Crystal & Symmetry & Case & Functional & Remark & Surface energy [J/m2] \\
\hline
Zr2Se & Pnnm & (110) surface & r²SCAN+rVV10 & - & 1.62 \\
NaTaTe2 & P63/mmc & (20-21) surface & r²SCAN+rVV10 & perhaps lowered by a distortion & 0.52 \\
Ga3CoNb6 (131) & Amm2, #38 & - & DFT (r2SCAN) & - & 2.19 \\
WZr15N16 (110) & Cmmm, #65 & - & DFT (r2SCAN) & - & 1.48 \\